DFT results

| compound | symmetry | method | remark | highest optical phonon frequency at Γ [cm⁻¹] |
|---|---|---|---|---|
| Fe3Ni | P63/mmc | DFT-HSE06 | not the ground state; doubtful: the run may have ended in a false, metastable or unconverged electronic or spin state; without LO-TO splitting | 312 |